Computed values

[PBE+rVV10L] TaS2, sheet, two layers, parallel, S over a hollow: DOS near E_F (about ±0.2 eV) = 0.732 states/eV per atom